{"formula": "Y2Te", "sg": "Pnma", "xc": "r2SCAN+rVV10", "volume [Å³/atom]": 28.8}
{"formula": "Ba2(HF)3(AsF6)(BF4)2F", "sg": "P63/mmc", "xc": "r2SCAN meta-GGA", "mean Bader charge (Ba) [e]": 1.82, "mean Bader charge (B) [e]": 2.52, "mean Bader charge (As) [e]": 3.29, "mean Bader charge (H) [e]": 0.76, "mean Bader charge (F) [e]": -0.79}
{"formula": "PrHBr2", "sg": "R3m", "xc": "r2SCAN+rVV10", "electron density of states mass [m_e]": 5.9, "effective density of conduction states at 300 K [per cm³]": 3.6e+20, "distance to the next conduction band [eV]": 0.00, "hole mass [m_e]": 1.3, "hole density of states mass [m_e]": 1.3, "effective density of valence states at 300 K [per cm³]": 3.8e+19}
{"formula": "BaCuTiS3", "sg": "Cmcm", "xc": "r2SCAN meta-GGA", "mean Bader basin volume (Ba) [Å³]": 24.9, "mean Bader basin volume (Cu) [Å³]": 12.0, "mean Bader basin volume (Ti) [Å³]": 10.4, "mean Bader basin volume (S) [Å³]": 25.3}